## SiB2O5 (space group P21, no. 4)
HSE06 results
calculated band gap: 8.22 eV

## NbTiBaNaO6 (space group R3m, no. 160)
DD-r2SCANH with spin-orbit coupling results
calculated band gap: 4.09 eV

## CrVF4 (space group C2/m)
r2SCAN+U results
calculated band gap: 1.83 eV

## InAsS (space group Pnma, no. 62)
HSE06 results
calculated band gap: 1.60 eV

## ScAl3O6 (space group R3)
HSE06 results
calculated band gap: 7.15 eV

## BiSe2 (space group C2/m, no. 12)
HSE06 results
calculated band gap: 1.24 eV

## Ca7SrSb8S16F8 (space group P1, no. 1)
r2SCAN+rVV10 results
calculated band gap: 1.06 eV

## TaAu2CuTe4 (space group P-42m, no. 111)
HSE06 results
calculated band gap: 1.55 eV

## POF3 (space group P-3m1)
r2SCAN+rVV10 results
calculated band gap: 6.78 eV

## SnTi3O8 (space group C2/m, no. 12)
B3LYP results
calculated band gap: 5.17 eV

## ScCuBaTe3 (space group Cmcm, no. 63)
HSE06 results
calculated band gap: 0.91 eV

## SrCsAsSe4 (space group P21, no. 4)
HSE06 results
calculated band gap: 2.13 eV

## BaN3F (space group P63/mmc, no. 194)
HSE06 results
calculated band gap: 5.00 eV

## Sn3As4 (space group I-42m, no. 121)
HSE06 results
calculated band gap: 0.59 eV

## MgTmLiS3 (space group Imm2, no. 44)
r2SCAN+rVV10 results
remark: 4f levels left out
calculated band gap: 2.61 eV

## Ga9Mn8Li8SbTe24 (space group I-4m2, no. 119)
HSE06 results
calculated band gap: 1.32 eV

## Sn2Mn2Tl3KTe8 (space group P222, no. 16)
HSE06 results
calculated band gap: 1.36 eV

## Bi3Y5O12 (space group Im-3m, no. 229)
r²SCAN results
calculated band gap: 3.03 eV

## Al4As2S3 (space group P1, no. 1)
HSE06 results
calculated band gap: 3.01 eV

## CdTi3C2 (space group P3m1, no. 156)
r²SCAN results
calculated band gap: 0.00 eV

## SnSe (space group R-3m, no. 166)
HSE06 with spin-orbit coupling results
calculated band gap: 0.21 eV
observed: SnSe (orthorhombic distorted rock salt): band gap 0.9 eV (300 K, indirect)

## Ca2AgBi (space group Fm-3m)
HSE06 results
remark: without spin-orbit coupling
calculated band gap: 0.00 eV

## cubic GaN
HSE06 results
calculated band gap: 3.00 eV
observed: band gap 3.3 eV (cubic)

## InTlRh2Nb2Li2 (space group P-4m2, no. 115), start: r²SCAN
GW (G0W0 from r2SCAN) results
calculated band gap: 0.90 eV